Calculated properties

an As vacancy near the interface of Al2O3 on cation-terminated In0.5Ga0.5As(001), 4.9 Å into the In0.5Ga0.5As from interface 1, the upper cation-terminated (001) face of In0.5Ga0.5As against Al2O3, at a site bonded to 2 Ga + 2 In / DFT-HSE06 (remark: one site in one model) / net spin magnetic moment in charge state 0 1 Bohr magnetons / minimum In–In distance across the vacancy (q = 0) 3.06 Å / largest atomic Hirshfeld spin population, on Ga, charge state 0 0.33 Bohr magnetons
wurtzite CdS, Pd atom occupying a Cd lattice site / r2SCAN+rVV10 / nearest-neighbor Pd-S distance (charge state 0) 2.41 Å / magnitude of the Pd displacement from its lattice site for defect charge 0 0.17 Å / nearest-neighbor Pd-S distance (charge state -1) 2.35 Å / magnitude of the Pd displacement from its lattice site for defect charge -1 0.55 Å
amorphous ternary oxide containing indium and zinc in a mole ratio of 1 to 1, O atom (neighbours Zn at 1.89 Å (which has 4 O), Zn at 1.96 Å (4 O), In at 2.11 Å (5 O)), defect-free, quenched sample 7, 1 eV broadening, energy scale calibrated to ZnO's measured peak / LAK with a full core hole on r2SCAN geometries (remark: not checked against measurements; a learned potential made the glass) / absolute height of the 1st of 4 peaks in the oxygen K-edge absorption spectrum 0.82 Mb / O K-edge XAS intensity at the top of peak 2 of 4 (as a cross section) 0.66 Mb / absolute height of the 3rd of 4 oxygen K-edge absorption peaks 0.44 Mb / absolute height of the 4th of 4 oxygen K-edge XAS peaks 0.41 Mb
interstitial Ge in Si-rich a-SiN:H (13 at.% H), charge +2, mean over cells' lowest sites / DFT-r2SCAN (remark: the glass is a bond-switching model) / total spin moment of the cell 0.0 Bohr magnetons
C adatom on Zr(0001) / r2SCAN+rVV10 (remark: this method missed its lab check on barriers; the adatom is metastable, as it's lower once it enters or rearranges the surface; it may sink or react before it hops; the slab's magnetism may be an artefact) / E_d (hopping, easiest direction) 0.743 eV
atomic N on the Si/Ti-terminated C54-TiSi2(131) surface, axes a < b < c, the most weakly bound atom of an adsorbed layer of 5.4 N atoms/nm² (4 per cell), with the others left on the surface, most stable site / rev-vdW-DF2 / wavenumber ν̃ of the lowest of three localised nitrogen vibrations in a static lattice 439 cm⁻¹ / N vibrational frequency (second highest of three modes, frozen lattice) 491 cm⁻¹ / N vib. freq. (fixed host, max. of 3 modes) 640 cm⁻¹
amorphous SiO2 bearing 2.1 trimethylsiloxy (OSiMe3) groups and 2.1 OH per nm², surface C atom (bonded to 3 H, and to C of the adsorbate; 1.0 Å below the adsorbate-free surface's top heavy atom) beside reacted tBuCOOH (turned into C6H13O2 (with CH3 from the slab, on Si)), coverage 0.69 per nm² / r2SCAN on r2SCAN+rVV10 geometries (remark: one small patch, and a learned potential made the glass; the surface is metastable, as it has a lower form; other products may be lower) / ground-state q_Bader(C) 0.01 e / Q_Bader of C (final state, incl. core-hole charge) -1.12 e
Co(iPr-dad)2 adsorbed on Co/Si-terminated CoSi2(110), iPr-dad: 1,4-diisopropyl-1,4-diazabutadiene / optB88-vdW//rev-vdW-DF2 (remark: the same calculation in rev-vdW-DF2 missed its lab check) / chemisorption or physisorption energy (negative if bound) -1.87 eV / E_form using solid Co and CH4, NH3 and H2 gases as references 13.76 eV
bare NiSi(010), in the setting Pnma, whose b is the shortest axis, C atom (bonded to H and 2 C; one of 2 alike) of intact adsorbed RuCp2, coverage 0.89 per nm² / r2SCAN ΔSCF on r2SCAN+rVV10 geometries (remark: its lab check passed, but had no case like this; the thin slab distorts; the surface is metastable, as it has a lower form; partly dissociated, with a bond stretched by over 18%) / C 1s core-level binding energy (CLBE, Fermi-level reference, aligned to one measured peak) 284.21 eV
surface reaction CH3CHCH2NCH3* → CH3CHCHNCH3* + H* over θ-CuAl2(101) (Al/Cu termination) / harmonic transition-state theory on RPBE//rev-vdW-DF2 (remark: the surface itself rearranges) / 200 °C forward rate constant, log10(k/s⁻¹) 4.3 / 300 °C forward rate constant, log10(k/s⁻¹) 6.0 / 400 °C forward rate constant, log10(k/s⁻¹) 7.2
oxygen vacancy (V_O) in the vicinity of the HfO2/GaAs(110) interface, 3.2 Å into the amorphous HfO2 from interface 1, the upper (110) face of GaAs against HfO2, at a site bonded to 4 Hf / DFT-HSE06 (remark: one site in one model; a lower structure may be missing; this method missed its lab check) / defect transition level (+2/+1) above E_V of GaAs 0.37 eV / E_C − E_t (+2/+1, GaAs) 0.88 eV / thermodynamic transition level ε(+2/+1) relative to the valence band maximum of amorphous HfO2 3.81 eV / E_CBM(a-HfO2) − ε(+2/+1) 1.74 eV
O vacancy–La complex (2 La in place of 2 neighbouring Hf) near the interface between monoclinic HfO2(001) and amorphous SiO2, 0.2 Å into the monoclinic HfO2 from interface 1 / DFT-r2SCAN (remark: one site in one model; one charge is only metastable; the defect moves or rebonds away from this site; the same calculation in HSE06 missed its lab check) / trap energy above the monoclinic HfO2 valence band, 0/-1 transition 4.86 eV
Ta2Si (No. 140), substrate-free layer, 0.72 nm thick, parallel to the (100) plane, 7 atomic layers, both faces Si-terminated / DFT-r2SCAN (remark: this method missed its lab check on elements' work functions) / work function 4.64 eV
2H-MoS2 (No. 194), Se–F complex (Se_S–F_S), 2H polytype, at the measured lattice, charge +1, atom: Mo with 1 F at 2.21 Å, 4 S at 2.38 to 2.39 Å and 1 Se at 2.51 Å, 2.2 Å from the defect / r2SCAN ΔSCF (remark: such values missed their lab check, which had only other elements) / Mo 3d core-level shift relative to the perfect crystal 0.61 eV / initial-state Mo 3d binding-energy shift with respect to the pristine crystal 0.69 eV / final-state contribution to the Mo 3d core-level shift relative to the perfect crystal -0.08 eV
HfZrO4 (No. 7), W–F complex (W_Hf–F_O), polar orthorhombic phase, Hf and Zr in alternate (001) planes, charge +1, spin 1, on the O site with 2 Hf and 1 Zr at a mean 2.11 Å, about C1 symmetry, nucleus: Hf with 7 O at 2.03 to 2.24 Å, 3.42 Å from the atom with the most spin / PBEsol on HSE06 geometries (remark: hardly checked against measurements for such a metal; the isotropic part lacks core polarization) / isotropic component of the ¹⁷⁷Hf hyperfine tensor 11.0 MHz / dipolar ¹⁷⁷Hf hyperfine coupling constant T (A∥ = a_iso + 2T) 0.49 MHz
TaSi2 (No. 180), Sn atom occupying a Si lattice site / RPBE on r2SCAN geometries (remark: not checked against measurements) / Sn impurity formation energy, referenced to bulk Sn and bulk Si 1.77 eV
amorphous In-Ga-Zn oxide (In:Ga:Zn = 2:1:3), O atom (bonded to 2 In and 2 Zn; 3.15 Å from the defect) at an O vacancy (charge +2; the missing O was bonded to 1 Ga and 3 Zn; nearest metals Zn at 2.3 Å, Zn at 2.4 Å, Zn at 2.6 Å, Ga at 3.0 Å and Zn at 3.4 Å) / DFT-r2SCAN (remark: not checked against measurements; a learned potential made the glass; without the cell's charged background, about 0.2 eV higher per unit of positive charge; with the core hole its sign may differ) / O 1s binding energy shift in the initial-state approximation, relative to the O mean in the pristine film -0.18 eV / initial-state ΔBE(O 1s) vs. the same atom without the defect 0.07 eV
pristine (110) facet of Cu, ordered monolayer of the phosphonic acid C6H7O3P (R-PO(OH)2 → RPO3H* + ½ H2, R = phenyl), 3.19 molecules per nm², 2 per cell / r2SCAN+rVV10 on rev-vdW-DF2 geometries (remark: not checked against measurements) / bare-surface work function Φ_0 4.55 eV
4-cation-layer free-standing (001) slab of C2/m θ-Al2O3, indexed on a 11.8 × 2.9 × 5.6 Å cell, bare / PBEsol on r2SCAN+rVV10 geometries (remark: not checked against measurements; it may have no barrier to the lower form; only metastable) / magnitude of the vacuum potential step across the slab 2.22 eV
bare w-ZnO(10-10), ordered monolayer of the carboxylic acid C5H10O2 (R-COOH → RCOO* + H*, R = butyl, H* on a surface anion), 2.98 molecules per nm², 1 per cell / rev-vdW-DF2 / gauche defect count of the molecular tails 0 per cell / number of adsorbate–surface bonds averaged over the molecules 2 per molecule / mean bond length between adsorbate O and surface Zn 2.01 Å
Si, Te–Sb complex (Te_Si–Sb_Si), charge 0, spin 1/2, about C3v symmetry, nucleus: Si with 4 Si at 2.35 to 2.36 Å, 5.72 Å from the atom with the most spin, mean of 6 alike / DD-PBE0 on HSE06 geometries (remark: the cell is far too small for this state) / Voronoi spin population of the atom 0.006 electrons
IrCp(CO)2 adsorbed on Ir(111) precovered with 7.4 O per nm², 1.61 nm² cell / RPBE//rev-vdW-DF2 (remark: the same calculation in rev-vdW-DF2 missed its lab check on clean surfaces) / chemisorption or physisorption energy (negative if bound) -0.26 eV
GaSb (F-43m), Be on Ga's site at the Sb core of the 90° Shockley partial, Burgers vector 1/6⟨112⟩, line along ⟨110⟩, glide plane (111), core structure: glide set, with the double-period reconstruction, one defect per 17.3 Å of line / HSE06 on r2SCAN geometries (remark: the same calculation in r2SCAN missed its lab check in Si; includes the potential of a charged line, which depends on the cell; an electronic state is unsure) / dislocation binding energy for a Fermi level 0.1 eV above the valence band maximum, positive if attractive 0.33 eV / dislocation binding energy for a Fermi level 0.58 eV above the valence band maximum, positive if attractive 0.33 eV
hexagonal La2O3 (P-3m1), Co on La's site, charge +2, spin 3, about Cs symmetry, nucleus: La with 7 O at 2.32 to 2.69 Å, 5.98 Å from the atom with the most spin / DFT-HSE06 (remark: hardly checked against measurements for such a metal; a lower, rearranged state exists; the isotropic part lacks core polarization) / principal ¹³⁹La hyperfine coupling of smallest magnitude -4.61 MHz / middle eigenvalue of the ¹³⁹La hyperfine interaction tensor (ordered by absolute value) -4.61 MHz / principal ¹³⁹La hyperfine coupling of largest magnitude 9.56 MHz
vapor-phase protonolysis of Sb(N(CH3)2)3 with HI, yielding Sb(N(CH3)2)2I + HN(CH3)2 / ωB97X-D3(BJ) / r_Sb–I (new bond in product 1) 2.73 Å / Mayer bond order of the first product's new antimony–iodine bond 0.97 / Hirshfeld charge q(Sb) in the first product 0.42 e / new H–N bond length in the second product 1.01 Å / Mayer bond order between the newly bonded H and N atoms in the second product 0.98
[Bi(NH3)3(H2O)5]3+ (solvent: water), distorted dodecahedral, singlet / ωB97M-V/SMD//B3LYP-D4 with no outer waters / partial charge on Bi from IAO population analysis 1.71 e / mean IAO charge per ammine ligand 0.27 e / average net charge per water ligand from IAO population analysis 0.09 e / charge of the most positive hydrogen atom in the intrinsic atomic orbital basis 0.427 e
gas-phase transition state leading from Rh(CH2CHCH2)(CO)2 and CH4 to the oxidative-addition product RhH(CH2CHCH2)(CH3)(CO)2, singlet path / ωB97X-D3(BJ) / imag. freq. (abs. value) 900 cm⁻¹ / net Hirshfeld charge on the first reactant moiety 0.10 e
all-amorphous La2O3-on-HfO2 stack, O atom (bonded to 4 La at 2.25 to 3.14 Å; 6.3 Å from the defect's centre; 4.9 Å into the amorphous La2O3 from the other interface) at an O vacancy (charge +1; spin moment 1 μB; 3.5 Å into the amorphous La2O3 from the interface) in a stack / HSE06 ΔSCF (remark: atoms' shifts narrowly missed their lab check; one small model of the interface; the mean of any spin-split line) / E_B − ⟨E_B⟩ for O 1s (average taken inside the amorphous La2O3 without the defect) -0.12 eV
an adlayer of atomic P on Al/Ru-terminated RuAl(110), 1.01 nm² cell / rev-vdW-DF2 (remark: not checked against measurements) / mean formation energy per adsorbate at 1.0 per nm², against PH3(g) and H2(g) -2.03 eV / mean formation energy per adsorbate at 3.9 per nm², against PH3(g) and H2(g) -2.06 eV / mean formation energy per adsorbate at 5.9 per nm², against PH3(g) and H2(g) -1.73 eV / mean formation energy per adsorbate at 7.9 per nm², against PH3(g) and H2(g) -1.56 eV / mean formation energy per adsorbate at 9.9 per nm², against PH3(g) and H2(g) -1.43 eV / mean formation energy per adsorbate at 11.8 per nm², against PH3(g) and H2(g) -1.28 eV
ZrSiO4 (No. 141), Ni atom occupying a Si lattice site, with the pure elements as reservoirs / r2SCAN with HSE06 band edges (remark: not checked against measurements) / midgap formation energy 7.23 eV / favoured charge state with the Fermi energy at the middle of the band gap -1 e
hexagonal Al0.75Sc0.25N (layered, basal planes fixed flat) with site occupancies of 2.08% Hf (cation) and 2.08% C (anion), stress-free, one quasi-random Al35Sc12HfCN47 cell / HSE06 on r2SCAN+rVV10 geometries (remark: not checked against measurements) / E_VBM − E_VBM(wurtzite), aligned at the anions 0.73 eV / ΔCBM vs. wurtzite, anion alignment -0.30 eV
hydroxylated monoclinic HfO2(-111) surface (2.3 terminal OH/nm², 2.3 bridging OH/nm²), adsorbed product of the step O-H* + InMe3 → O-InMe2* + CH4, coverage 0.76 per nm² / r2SCAN on r2SCAN+rVV10 geometries (remark: the product may have lower forms) / adsorbate-induced vacuum level shift relative to the adsorbate-free surface -0.25 eV